monoclinic HfO2 (P21/c), F on O's site next to La on Hf's site, in its lowest form at each charge
functional: r2SCAN
remark: not checked against measurements
ΔV_rel (q = -2, EF = EV): 16.6 Å³
relaxation volume in charge state -2 with the Fermi level at the conduction band minimum: 14.9 Å³
biaxial strain coefficient of the formation energy ((001) plane, tensile strain positive) in charge state -2, Fermi energy at the valence-band maximum: -214 meV/%
slope of defect formation energy vs. tensile strain, uniaxial stress along [100], charge -2, Fermi level at the valence band edge: -111 meV/%

4H-SiC (P63mc), Si on C's site next to Si on C's site, in its lowest form at each charge
functional: HSE06
remark: not checked against measurements
ΔV_rel (q = +2, EF = EV): 26.4 Å³
relaxation volume in charge state +2 with the Fermi level at the conduction band minimum: 27.2 Å³
biaxial strain coefficient of the formation energy ((001) plane, tensile strain positive) in charge state +2, Fermi energy at the valence-band maximum: -594 meV/%
dE_f/dε for uniaxial stress ∥ [100] (ε > 0 in tension, q = +2, EF = E_VBM, min. over orientations): -344 meV/%
strain coefficient of the formation energy (tension positive) for uniaxial loading along [100] with free lateral relaxation, most positive over orientations, charge +2, Fermi level at EV: -17 meV/%

zincblende gallium arsenide, complex of magnesium on the gallium site and hydrogen in an interstitial position, lowest formation energy configuration for each q
functional: DD-r2SCAN
remark: the pair may not be bound
ΔV_rel (q = -2, EF = EV): 10.4 Å³
relaxation volume in charge state -2 with the Fermi level at the conduction band minimum: -25.9 Å³
biaxial strain coefficient of the defect formation energy ((001) plane, tensile positive), lowest value over all orientations, charge state -2, Fermi energy at the valence-band edge: -62 meV/%
largest (most positive) strain derivative of the formation energy among defect orientations, (001) biaxial tension, charge state -2, Fermi level at the valence band maximum: -43 meV/%
dE_f/dε for uniaxial stress ∥ [110] (ε > 0 in tension, q = -2, EF = E_VBM, min. over orientations): -41 meV/%
strain coefficient of the formation energy (tension positive) for uniaxial loading along [110] with free lateral relaxation, most positive over orientations, charge -2, Fermi level at EV: -2 meV/%

monoclinic ZrO2 (P21/c), interstitial Co, in the lowest form on its migration path
functional: HSE06
remark: a rival form or path lies close; not checked against measurements
ΔV_rel (q = +2, EF = EV): 5.9 Å³
relaxation volume in charge state +2 with the Fermi level at the conduction band minimum: 4.7 Å³

alpha-alumina, complex of fluorine on the oxygen site and hafnium on the aluminum site, lowest formation energy configuration for each q
functional: HSE06
remark: not checked against measurements
ΔV_rel (q = +1, EF = EV): 13.7 Å³
relaxation volume in charge state +1 with the Fermi level at the conduction band minimum: 22.0 Å³

α-quartz silica, complex of aluminum on the silicon site and copper in an interstitial position, lowest formation energy configuration for each q
functional: r2SCAN
remark: not checked against measurements
relaxation volume of the defect with charge 0: 19.1 Å³
formation energy sensitivity to equibiaxial tensile strain in the (001) plane for the defect with charge 0, ∂E_form/∂ε: -96 meV/%
strain derivative of the defect formation energy for uniaxial stress along [100] (tensile strain positive), charge state 0, minimum over defect orientations: -58 meV/%
strain derivative of the defect formation energy for uniaxial stress along [100] (tensile strain positive), charge state 0, maximum over defect orientations: -23 meV/%

zinc-blende GaP (F-43m), Rh on Ga's site, in its lowest form at each charge
functional: r2SCAN
remark: the spin is unsure; not checked against measurements
ΔV_rel (q = -1, EF = EV): -2.6 Å³
relaxation volume in charge state -1 with the Fermi level at the conduction band minimum: 0.4 Å³
biaxial strain coefficient of the formation energy ((001) plane, tensile strain positive) in charge state -1, Fermi energy at the valence-band maximum: 17 meV/%
slope of defect formation energy vs. tensile strain, uniaxial stress along [110], charge -1, Fermi level at the valence band edge: 8 meV/%

wurtzite gallium nitride, complex of beryllium on the gallium site and silicon on the gallium site, lowest formation energy configuration for each q
functional: HSE06
remark: not checked against measurements
relaxation volume of the defect with charge 0: -12.5 Å³
formation energy sensitivity to equibiaxial tensile strain in the (001) plane for the defect with charge 0, ∂E_form/∂ε: 255 meV/%
strain derivative of the defect formation energy for uniaxial stress along [100] (tensile strain positive), charge state 0, minimum over defect orientations: 83 meV/%
strain derivative of the defect formation energy for uniaxial stress along [100] (tensile strain positive), charge state 0, maximum over defect orientations: 88 meV/%

cubic scandium oxide, complex of magnesium on the scandium site and a scandium vacancy defect, lowest formation energy configuration for each q
functional: HSE06
remark: the spin is unsure; not checked against measurements
relaxation volume of the defect with charge 0: 2.5 Å³
biaxial strain coefficient of the defect formation energy ((001) plane, tensile positive), lowest value over all orientations, charge state 0: -61 meV/%
largest (most positive or least negative) strain derivative of the formation energy among defect orientations, (001) biaxial tension, q = 0: 12 meV/%
strain derivative of the defect formation energy for uniaxial stress along [110] (tensile strain positive), charge state 0, minimum over defect orientations: -76 meV/%
strain derivative of the defect formation energy for uniaxial stress along [110] (tensile strain positive), charge state 0, maximum over defect orientations: 85 meV/%

diamond cubic silicon, complex of selenium on a lattice site and chlorine in an interstitial position, lowest formation energy configuration for each q
functional: r2SCAN
ΔV_rel (q = +1, EF = EV): 24.1 Å³
relaxation volume in charge state +1 with the Fermi level at the conduction band minimum: 21.3 Å³
biaxial strain coefficient of the defect formation energy ((001) plane, tensile positive), lowest value over all orientations, charge state +1, Fermi energy at the valence-band edge: -205 meV/%
largest (most positive) strain derivative of the formation energy among defect orientations, (001) biaxial tension, charge state +1, Fermi level at the valence band maximum: -175 meV/%
dE_f/dε for uniaxial stress ∥ [110] (ε > 0 in tension, q = +1, EF = E_VBM, min. over orientations): -210 meV/%
strain coefficient of the formation energy (tension positive) for uniaxial loading along [110] with free lateral relaxation, most positive over orientations, charge +1, Fermi level at EV: 18 meV/%